First-principles data

| Crystal | Case | Method | Remark | (+2/+1) charge transition level above the VBM of 4H-SiC [eV] | (+1/-1) charge transition level above the VBM of 4H-SiC [eV] | (-1/-2) charge transition level above the VBM of 4H-SiC [eV] |
|---|---|---|---|---|---|---|
| Hf-on-Si substitutional center near the interface of SiO₂ with the polar basal planes of 4H-SiC | 2.5 Å into the amorphous SiO2 from interface 2, the C face, (000-1), of 4H-SiC against SiO2, at a site bonded to 1 C + 3 O | HISS | one site in one model; includes a wider rearrangement of the stack; its rebonding leaves an atom further out short of a bond; the same calculation in HSE06 missed its lab check | 0.02 | 1.80 | 3.05 |